Computed values

Crystal; System; Functional; Remark; Core-level Si 2p3/2 binding energy (from the vacuum level of the adsorbate-free surface, calibrated to one measured line) [eV]; Core-level Si 2p3/2 binding-energy shift (relative to the substrate's own line) [eV]
Si(100)-(2×1) with one OH and one H coadsorbed on each dimer in a non-alternating arrangement along the row; "Si atom (in Cl2HSi; bonded to H and 2 Cl, and to O of the surface) of reacted SiHCl3 (split into Cl2H2OSi (with OH from the slab, with no bond to the surface) and Cl (on Si)), coverage 0.85 × 10¹⁴ cm⁻²"; PBEsol ΔSCF on r2SCAN+rVV10 geometries; "its lab check passed, but had no case like this; other products may be lower"; 107.18; 3.47